First-principles data

α-Al by PBE (remark: doubtful) => electronic density of states near the Fermi level (within about 0.4 eV) 0.375 states/eV per atom